DFT results

[r²SCAN] cadmium dithiocyanate [P21/c, #14]: formation enthalpy = 0.10 eV/atom [experiment: Cd(SCN)2 (phase not stated): formation enthalpy 12.43 kcal/mol (298 K)]
[r2SCAN+rVV10] BiCs2Br6 [Fm-3m, #225]: formation enthalpy = -1.32 eV/atom
[HSE] TlRa2NbO6 [Fm-3m]: formation enthalpy = -2.33 eV/atom
[r²SCAN] PdSr2C3 [P3m1, #156]: formation enthalpy = -0.24 eV/atom
[r²SCAN] Al8C3N4 [R-3m, #166]: formation enthalpy = -0.86 eV/atom
[r2SCAN+rVV10] CeNaKTeO6 [R3, #146]: formation enthalpy = -2.16 eV/atom
[r2SCAN+rVV10] AlInAg2Te4 [I-4, #82]: formation enthalpy = -0.36 eV/atom
[r2SCAN+rVV10] ScInOCl2 [Cmcm]: formation enthalpy = -2.30 eV/atom
[r²SCAN] CrSBr [Pmmn]: formation enthalpy = -1.08 eV/atom
[r²SCAN] LiZrP [P63/mmc]: formation enthalpy = -0.94 eV/atom
[r²SCAN] InRh2Sc [P4/mmm, #123]: formation enthalpy = -0.91 eV/atom
[r²SCAN] RhThSb [P63mc, #186]: formation enthalpy = -1.02 eV/atom
[r²SCAN] NbTiCN [R3m, #160]: formation enthalpy = -1.23 eV/atom
[r2SCAN+rVV10] SnLaNaSe4 [Pmc21, #26]: formation enthalpy = -1.30 eV/atom
[r²SCAN] MoTaS4 [P-6m2, #187]: formation enthalpy = -1.07 eV/atom
[r2SCAN+rVV10] 2H-plumbous iodide [P-3m1, #164]: formation enthalpy = -0.73 eV/atom [experiment: formation enthalpy -175.5 kJ/mol (trigonal, 298 K)]